Crystal  Space group  System  Theory  Remark  Result
intermediate in the aqueous cleavage of the In-As bond of In(OH)<sub>2</sub>(H<sub>2</sub>O)-AsH<sub>2</sub> (a cluster model of InAs) by acid hydrolysis with H<sub>3</sub>O⁺  -  6 further explicit waters, etchant at 1 mol/L, hydrolysis; at this point: with the bond whole and no new group other than water on the metal  ωB97M-V/SMD//B3LYP-D4  -  In-As Wiberg bond order (bond to the leaving group) 0.51; intrinsic atomic orbital charge on the central In 1.46 e; intrinsic atomic orbital charge on the leaving As 0.30 e
antiferrodistortive O<sub>3</sub>SrTi  -  Pd-for-Ti substitution, charge -1, spin 1/2, about C1 symmetry, nucleus: O with 1 Ti at 1.93 Å, 1 Pd at 2.00 Å and 4 Sr at 2.65 to 2.83 Å, 2.0 Å from the atom with the most spin  HSE06 hybrid DFT  some of the distortion may be the host's own  net p spin on the atom (in its PAW sphere) 0.016 electrons
bixbyite In<sub>2</sub>O<sub>3</sub>  Ia-3  N-for-O substitution paired with interstitial H, net spin 0 μB at charge +2 and 1 μB at charge +1, in a metastable form at charge +2  r2SCAN meta-GGA  one charge is never the lowest (negative U)  mass-weighted displacement ΔQ between the charge states (+2/+1) 5.41 amu^½ Å; largest displacement of an atom between the charge states (+2/+1) 0.82 Å
P21/c Hf<sub>0.5</sub>Zr<sub>0.5</sub>O<sub>2</sub> with 6.25% of the cations replaced by Er, charge-balanced by O vacancies at 1.56% site concentration  -  clamped to the polar phase's (001) plane at -2% biaxial strain, in its own lowest orientation, one quasi-random Hf15Zr15Er2O63 cell  HSE06 on r²SCAN+rVV10 geometries  not checked against measurements  energy relative to the polar Pca21 film -38.0 meV per formula unit
the transition state of the gas-phase protolysis In(CH3)3 + HBr → In(CH3)2Br + CH4  -  singlet path  ωB97X-D3(BJ)  -  H-C distance (forming bond) 1.67 Å; H-C Mayer bond order (forming bond) 0.22
amorphous In-Ga oxide (In:Ga = 1:2)  -  O atom (bonded to 2 In and 2 Ga at 1.85 to 2.40 Å), defect-free, quenched sample 8  r²SCAN with semicore states  such values missed their lab check; a learned potential made the glass; the sign means little, as η is near 1  quadrupole coupling C_Q of ¹⁷O -4.18 MHz
decomposition of surface-bound (CH<sub>3</sub>)<sub>3</sub>CNH<sub>2</sub> to surface-bound CH<sub>3</sub>C(CH<sub>2</sub>)(CH<sub>3</sub>)NH<sub>2</sub> and H on Mo(110) with 5.3 coadsorbed Br atoms per nm²  -  1.12 nm² cell  r²SCAN+rVV10//rev-vdW-DF2  the same calculation in rev-vdW-DF2 missed its lab check on clean surfaces' barriers; the layer rearranges into a higher form than its reference, and a lower one may exist  activation barrier from the adsorbed reactant 0.84 eV; energy of the transition state less that on the clean surface, both relative to the gas 0.57 eV
MeOH adsorbed on fluorinated α-Al2O3(1-102), with 8.2 terminal F and 8.2 bridging F per nm²  -  coverage 0.82 per nm², intact  RPBE-D3//r²SCAN+rVV10  not checked against measurements; the surface is metastable, as it has a lower form; a bond of the surface opens  adsorption energy (negative if bound) -1.82 eV